According to r²SCAN molecular dynamics, the recoil ejection of N from the surface of initially bare cubic TaN(100), then modified (added O: 5.2 per nm²) (kick along the outward normal to the N atom, which has 3 N-Ta bonds to the surface and lies 0.81 Å below the highest atom, 0.77 nm² cell at 0 K, one trajectory after a recoil of 10.39 eV) has an elevation of N relative to its starting height at an elapsed time of 4.62 fs of 0.54 angstrom, an elevation of N relative to its starting height at an elapsed time of 9.91 fs of 1.07 angstrom, an elevation of N relative to its starting height at an elapsed time of 15.34 fs of 1.50 angstrom, an elevation of N relative to its starting height at an elapsed time of 23.05 fs of 2.01 angstrom, an elevation of N relative to its starting height at an elapsed time of 33.39 fs of 2.57 angstrom and an elevation of N relative to its starting height at an elapsed time of 43.34 fs of 3.00 angstrom.